Calculations on the (20-21) surface plane of D019 PtCo3 in P6_3/mmc, hexagonal with r2SCAN meta-GGA yield a surface energy of 2.33 J/m². Calculations on the (0001) surface plane of Sb9Te4 in R-3m, rhombohedral with optB88-vdW yield a surface energy of 0.27 J/m². With r²SCAN+rVV10, we obtain for the (10-1) surface plane of Hg3V2O6 (mercury vanadium oxide) in P-1, triclinic a surface energy of 0.63 J/m². With r2SCAN meta-GGA, we obtain for the (011) surface plane of Cs2Cd3S4 (cesium cadmium sulfide) in Ibam, orthorhombic a surface energy of 0.39 J/m². Calculations on the (110) surface of MoPt8 in I4/mmm with r2SCAN meta-GGA yield a surface energy of 1.82 J/m². With r²SCAN+rVV10, we obtain for the (112) surface of SrSnAs2 in I4/mcm a surface energy of 0.72 J/m². Calculations on the (1-10) surface plane of Hg2NbVO6 (mercury niobium vanadium oxide) in P1, triclinic with r²SCAN+rVV10 yield a surface energy of 0.59 J/m². Calculations on the (311) surface plane of Ba2GaTaO6 (barium gallium tantalum oxide) in Fm-3m, cubic with r2SCAN meta-GGA (remark: may be polar) yield a surface energy of 1.89 J/m².